{"compound": "F2 K1 Mg2 Na1 O10 Si4", "space_group": "C2/m", "system": "-4.5% uniaxial strain along [100], other dimensions held", "method": "DFT-PBEsol", "lowest ω_opt(Γ) (< 0 if imaginary) [1/cm]": 86.60, "average high-frequency dielectric constant": 2.517, "polarization-averaged long-wavelength refractive index": 1.587}
{"compound": "S2 Se1 Te1 Zn4", "space_group": "I-4", "system": "+2% biaxial strain in the (100) plane", "method": "DFT-r2SCAN", "unit-cell parameter c [angstrom]": 11.47, "volumetric mass density [g/cc]": 4.857, "mean nearest-neighbour distance [angstrom]": 2.409, "minimum first-shell distance around S [angstrom]": 2.361, "largest S–ligand distance in the first coordination shell [angstrom]": 2.380, "strain component in the direction normal to (100) [%]": -2.349}
{"compound": "Al2 Ba1 Ni2", "space_group": "C2/m", "system": "on the lattice of BaNi2Ga2", "method": "DFT-r2SCAN", "density of electronic states g(E) within roughly 0.2 eV on either side of the Fermi level [states/eV per atom]": 0.615, "free-carrier plasma energy averaged over all directions [eV]": 3.316, "product of resistivity and electron mean free path, averaged over directions [10⁻¹⁶ Ω m²]": 19.22}
{"compound": "Ta3 W2 Zr1", "space_group": "P4/mmm", "method": "DFT-r2SCAN", "lattice parameter along the a axis [angstrom]": 3.256, "unit-cell parameter c [angstrom]": 10.19, "volumetric mass density [g/cc]": 15.40, "mean nearest-neighbour distance [angstrom]": 2.806, "minimum first-shell distance around Ta [angstrom]": 2.748, "largest Ta–ligand distance in the first coordination shell [angstrom]": 3.256}
{"compound": "Ba4 C2 Cu1 Li1 O10", "space_group": "I-42m", "system": "+1.5% uniaxial strain along [100]", "method": "DFT-HSE06", "computed lowest direct bandgap [eV]": 3.444, "E_strain [meV atom⁻¹]": 1.189, "applied uniaxial stress (σ > 0 for tension) [GPa]": 1.782}
{"compound": "Sr3FeCu2O6", "space_group": "C2/m", "method": "DFT-PBEsol", "average nearest-neighbor distance at the 8-coordinate Sr site [angstrom]": 2.595}
{"compound": "Co5 Ni2 Pt1", "space_group": "I4/mmm", "method": "EAM (force field)", "v_t (polycrystal) [km/s]": 2.371, "Debye temperature (elastic) [K]": 353.2}
{"compound": "Al3 As1 P2", "space_group": "Imm2", "system": "at 1 GPa", "method": "PBEsol+D3(BJ)", "computed lowest direct bandgap [eV]": 1.460}